DFT results

hydroxylated (-111) facet of m-HfO2 bearing 2.3 terminal and 2.3 bridging OH groups plus 2.3 adsorbed H2O per nm², surface Hf atom (bonded to 8 O; 2.2 Å below the adsorbate-free surface's top heavy atom) beside reacted XeF2 (split into Xe (with no bond to the surface) and 2 × F (on Hf)), θ = 0.76 nm⁻²
functional: r²SCAN ΔSCF on r²SCAN+rVV10 geometries
remark: its lab check passed, but had no case like this; other products may be lower; less sure for a transition metal in a compound
Hf 4f7/2 binding energy shift relative to the substrate peak: 0.11 eV
initial-state component of the Hf 4f7/2 binding energy shift with respect to the substrate line: 0.03 eV
final-state (screening) contribution to the Hf 4f7/2 binding energy shift from the substrate line: 0.08 eV